[HSE06@PBE] CdAl2HfO6 (P-3m1): theoretical lowest direct bandgap = 3.412 eV